## Pb3Mg3Se5Te (P3m1, No. 156)
DFT-r2SCAN results
electron effective mass: 0.66 electron masses

## Pb2SrTe3 (P-3m1, No. 164)
DFT-PBEsol results
electron effective mass: 0.16 electron masses

## PbSrCl6 (R-3m, No. 166)
HSE06+D3 results
electron effective mass: 0.38 electron masses

## HgCuNaSiS4 (I-4, No. 82)
DFT (LDA) results
electron effective mass: 0.18 electron masses

## Cd2Zn2SSe2Te (Amm2, No. 38)
OFR2 results
electron effective mass: 0.09 electron masses

## MoMgN2 (P63/mmc, No. 194), +1% strain applied along the [11-20] axis
DFT-PBEsol results
electron effective mass: 0.59 electron masses

## BiAlCo2Ta2 (I-42d, No. 122)
DFT-PBEsol results
electron effective mass: 0.95 electron masses

## Y2SeO6 (I-42m, No. 121), at the lattice parameters of Y2SO6
DFT (LDA) results
electron effective mass: 0.66 electron masses